| Compound | Space group | Case | Theory | E_strained − E_unstrained [meV atom⁻¹] | Average in-plane normal stress (+ tensile, − compressive) [GPa] |
|---|---|---|---|---|---|
| InGaTe2 | P3m1 | +2.4% (0001) biaxial strain | rVV10 | 7.363 | 1.381 |
| palladium(IV) fluoride (PdF4) | Fdd2 | +1.6% (001) biaxial strain | MACE-MPA-0+D3(BJ) (machine-learned potential) | 1.665 | 1.236 |